Calculations on Hg replacing In in bixbyite In$_2$O$_3$ (charge 0, spin 1/2, on the In site with 6 O at a mean 2.19 Å, about C2 symmetry, nucleus: In with 6 O at 2.14 to 2.23 Å, 4.35 Å from the atom with the most spin, mean of 2 alike) with DD-PBE0 on HSE06 geometries (remark: the isotropic part lacks core polarization) yield an indium-115 isotropic HFC constant of -29.1 MHz and an axial component of the ¹¹⁵In hyperfine tensor, (A∥ − a$_{iso}$)/2 of -0.45 MHz.